A C atom (bonded to 2 H and 2 C) of intact adsorbed (3-aminopropyl)triethoxysilane on hydroxylated m-ZrO$_2$($\bar{1}$11) slab with 4.5 bridge-bonded OH per nm² of surface (adsorbate coverage of 0.75 per nm²) was studied in r2SCAN ΔSCF on r2SCAN+rVV10 geometries (remark: its lab check passed, but had no case like this; a bond of the surface opens), where its binding energy E$_b$ of the carbon 1s level with respect to the vacuum level of the surface without adsorbates (calibrated to one measured line) equals 290.14 eV.
A C atom (bonded to 3 H and C; one of 2 alike) of intact adsorbed Hf(MeCp)2Me(OMe) on F-terminated amorphous SiO$_2$ (4.1 F nm⁻²) (adsorbate coverage of 0.69 per nm²) was studied in PBEsol ΔSCF on r2SCAN+rVV10 geometries (remark: its lab check passed, but had no case like this; one small patch, and a learned potential made the glass; the surface is metastable, as it has a lower form; partly dissociated, with a bond stretched by over 18%), where its binding energy E$_b$ of the carbon 1s level with respect to the vacuum level of the surface without adsorbates (calibrated to one measured line) equals 290.67 eV.
Within PBEsol ΔSCF on r2SCAN+rVV10 geometries, a C atom (bonded to 3 H and N; one of 3 alike) of intact adsorbed NMe3 on bare ($\bar{1}$11) surface of monoclinic HfO$_2$ (adsorbate coverage of 0.76 per nm²) (remark: its lab check passed, but had no case like this) is found to have a binding energy E$_b$ of the carbon 1s level with respect to the vacuum level of the surface without adsorbates (calibrated to one measured line) of 291.19 eV.
A C atom (bonded to 2 H, C and Zn; C-C 1.53 Å, C-Zn 1.97 Å) of intact adsorbed ZnEt2 on (2×2)-O/Ru(0001) (0.25 ML, hcp hollow) (adsorbate coverage of 0.57 per nm²) was studied in RPBE ΔSCF on r2SCAN+rVV10 geometries (remark: its lab check passed, but had no case like this; at best metastable, as a reacted form is lower), where its C 1s binding energy (referenced to the Fermi level, calibrated to one measured line) equals 283.10 eV.